Simulation summary

When cubic rhenium(VI) oxide (+1.5% equibiaxial strain in (110), other strain components zero) is calculated with PW91, the calculated band-gap energy is 0.00 eV. When unstrained ReO3 (Pm-3m) is measured, the band gap is 0 eV (metallic, no gap).

We ran DFT-PBEsol on NdGa$_{3}$ in No. 221 and found that its net spin moment is 0.00 Bohr magnetons per atom.